First-principles data

bare W(110), surface W atom (bonded to 10 W, and to Al of the adsorbate; level with the adsorbate-free surface's top heavy atom; one of 2 alike) beside reacted AlCl3 (split into AlCl (on W) and 2 × Cl (on W)), coverage 0.88 per nm²; r²SCAN ΔSCF on r²SCAN+rVV10 geometries (remark: its lab check passed, but had no case like this; other products may be lower); W 4f7/2 core-level binding energy relative to EF (calibrated against one experimental peak): 30.93 eV; ΔEB(W 4f7/2) relative to the substrate line: -0.46 eV; W 4f7/2 initial-state shift vs. the substrate line: -0.37 eV; W 4f7/2 final-state shift vs. the substrate line: -0.09 eV
bare, unpassivated NiSi(010) (space group No. 62, Pnma setting, b shortest), W atom (bonded to 6 C) of intact adsorbed W(CO)6, surface coverage 0.89 nm⁻²; r²SCAN ΔSCF on r²SCAN+rVV10 geometries (remark: its lab check passed, but had no case like this; the thin slab distorts; the surface is metastable, as it has a lower form; its calibration, in a metal, may not carry over; a bond of the surface opens; less sure for a transition metal in a compound); W 4f7/2 core-level binding energy relative to EF (calibrated against one experimental peak): 31.22 eV